Calculated properties

| crystal | space group | functional | electron occupation of the 5p subshell per barium atom | barycentre of the filled part of the Ba 5p band referenced to the valence band edge E_v [eV] | electron occupation of the 4d subshell per yttrium atom | barycentre of the filled part of the Y 4d band referenced to the valence band edge E_v [eV] | electron occupation of the 5s subshell per antimony atom | barycentre of the filled part of the Sb 5s band referenced to the valence band edge E_v [eV] |
|---|---|---|---|---|---|---|---|---|
| Ba4Sr2Y3Sb3O18 | P1 | DFT-r2SCAN | 5.9 | -10.41 | 1.4 | -2.34 | 0.7 | -7.16 |